First-principles data

Q: What does r2SCAN+SOC give for Ga4AlSb4As [Imm2]?
A: The hole mass (harmonic mean over directions) is 0.070 m_e.

Q: What does TASK give for CsLiTeBr4Cl2 [C2] (remark: doubtful)?
A: The hole mass (harmonic mean over directions) is 6.223 m_e.

Task: estimate the r2SCAN+D3(BJ) result for Sb2S2Te [R-3m].
Answer: hole mass (harmonic mean over directions) 0.411 m_e

Task: estimate the SCAN result for Ca3TaN3 [Cmcm] (remark: doubtful).
Answer: hole mass (harmonic mean over directions) 0.537 m_e

Q: What does r2SCAN+rVV10 give for BaPbHf2O6 [Imm2]?
A: The hole mass (harmonic mean over directions) is 1.156 m_e.

Task: estimate the TM result for As2SnSe5 [P1].
Answer: hole mass (harmonic mean over directions) 1.051 m_e

Q: What does r²SCAN give for cadmium stannate (Cd2SnO4) [C2/m]?
A: The hole mass (harmonic mean over directions) is 1.537 m_e.

Q: What does r²SCAN give for MgCd4SeTe4 [R3m]?
A: The hole mass (harmonic mean over directions) is 0.286 m_e.

Task: estimate the LDA result for MgZn3S2Te2 [R3m].
Answer: hole mass (harmonic mean over directions) 0.300 m_e, shear modulus (Hill average) 15.16 GPa, Young's modulus (Hill average) 41.87 GPa, elastic constant C11 88.94 GPa and elastic constant C12 42.49 GPa

Q: What does PBEsol+U give for Mg2CdZnO4 [P-42m]?
A: The hole mass (harmonic mean over directions) is 0.732 m_e, the shear modulus (Hill average) is 34.85 GPa, the Young's modulus (Hill average) is 95.34 GPa, the elastic constant C11 is 145.8 GPa and the elastic constant C12 is 109.8 GPa.

Q: What does r²SCAN give for Na6AgAuO2 [P-6m2] (remark: doubtful)?
A: The hole mass (harmonic mean over directions) is 2.077 m_e.

Task: estimate the optPBE-vdW result for AgCuGa2S2Te2 [C2] (remark: doubtful: the gap is so narrow that the bands may be inverted).
Answer: hole mass (harmonic mean over directions) 0.109 m_e

Task: estimate the GGA-PBEsol result for Pb2F2ClBr [P4mm].
Answer: hole mass (harmonic mean over directions) 1.186 m_e, shear modulus (Hill average) 18.96 GPa, Young's modulus (Hill average) 50.40 GPa, elastic constant C11 83.36 GPa and elastic constant C12 43.26 GPa

Task: estimate the WC result for HfZrRh2As2 [R3m].
Answer: hole mass (harmonic mean over directions) 0.309 m_e

Q: What does rev-vdW-DF2 give for β-strontium cyanamide [R-3m]?
A: The hole mass (harmonic mean over directions) is 0.856 m_e.

Task: estimate the GGA-PBEsol result for NaBaTeF [P4/nmm] (remark: doubtful).
Answer: hole mass (harmonic mean over directions) 0.688 m_e

Q: What does rVV10 give for GaSBr [Pmn21] (remark: doubtful)?
A: The hole mass (harmonic mean over directions) is 1.177 m_e.

Task: estimate the r2SCAN+rVV10 result for TiSiO4 [I41md].
Answer: hole mass (harmonic mean over directions) 1.534 m_e

Task: estimate the M11-L result for Al4P2AsSb [P3m1].
Answer: hole mass (harmonic mean over directions) 0.364 m_e

Task: estimate the r²SCAN result for CdZn3Se2Te2 [Pm].
Answer: hole mass (harmonic mean over directions) 0.244 m_e

Q: What does mTASK give for Bi2Sb2SSeTe4 [Cm]?
A: The hole mass (harmonic mean over directions) is 0.217 m_e.

Q: What does GGA-PBEsol give for PbCdSnS3 [P3m1]?
A: The hole mass (harmonic mean over directions) is 0.412 m_e, the shear modulus (Hill average) is 26.56 GPa, the Young's modulus (Hill average) is 70.46 GPa, the elastic constant C11 is 101.7 GPa and the elastic constant C12 is 51.29 GPa.

Task: estimate the N12 result for In7As2P5 [R3m] (remark: doubtful: the gap is so narrow that the bands may be inverted).
Answer: hole mass (harmonic mean over directions) 0.079 m_e

Q: What does r²SCAN give for FrTl2NbS4 [I-42m]?
A: The hole mass (harmonic mean over directions) is 0.723 m_e.